| Formula | Case | Theory | Remark | ¹⁷O quadrupolar coupling constant C_Q [MHz] |
|---|---|---|---|---|
| InGaZnO₄ (amorphous, quench rate = 3 K/ps) | O atom (bonded to 1 Ga and 3 Zn; 2.51 Å from the defect) at interstitial H (charge -1; as H on metal; nearest metals Zn at 1.6 Å, Zn at 1.9 Å, In at 2.5 Å, Zn at 2.7 Å and In at 2.8 Å) | LAK on r2SCAN geometries | such values missed their lab check; a learned potential made the glass; usually not the lowest form at this charge; includes a lasting rearrangement of the glass | 1.97 |